Crystal & System & Functional & Remark & 0/-1 transition energy above the valence-band top of single-layer WS2 [eV] \\
\hline
an O dangling bond (backed by two Hf) near the interface of amorphous HfO2 on monolayer WS2 & 1.4 Å into the amorphous HfO2 from interface 2 & TASK & one site in one model; one charge is only metastable; the same calculation in HSE06 missed its lab check & -0.34 \\